## dangling-bond center P2O≡In• near the interface between Al2O3 and an In-terminated InP(001) substrate, InP side of interface 2 with Al2O3 (lower InP(001) face, cation-terminated), distance 0.3 Å
HSE06 hybrid DFT results
remark: one site in one model; one charge is only metastable; the defect moves or rebonds away from this site; this method failed its lab check on Si and SiC; includes rebonding
defect level above the InP VBM for a change of charge from 0 to +1 with atoms frozen in the initial-state geometry: 0.90 eV
ΔQ (+1/0): 9.2 amu^½ Å

## interstitial H near the interface of HfO2 on In-terminated InP(001), 0.1 Å into the amorphous HfO2 from interface 2, the lower cation-terminated (001) face of InP against HfO2, bonded to 1 O at charge +1, bonded to 1 O at charge -1
HSE06 hybrid DFT results
remark: one site in one model; a metastable level; includes a wider rearrangement of the stack; the H stays a proton, with its electrons on the stack's own atoms; this method missed its lab check; includes rebonding
defect level above the InP VBM for a change of charge from -1 to 0 with atoms frozen in the initial-state geometry: 0.31 eV
structural relaxation energy after vertical charging, q = -1 to q = 0: 0.79 eV
ΔQ (0/-1): 25.6 amu^½ Å